Calculated properties

[PBEsol] Ni2PtCo2(110) slab (space group I4/mmm, tetragonal), thickness t = 7.3 Å: work function = 5.11 eV
[LDA] TiInCu3Se4 (space group P-43m, cubic): electron effective mass = 0.81 electron masses
[BEEF-vdW] K2BC3N3 (space group Fdd2), Se substituting for N (4-fold site), 1 in 12: net spin moment of the cell = 1 μB, largest spin moment on one atom = 0.360 μB
[HSE06] Hf2Ti7MnNb2N12 (space group Imma), far pair: net spin moment of the cell = 7.394 μB, largest spin moment on one atom = 4.110 μB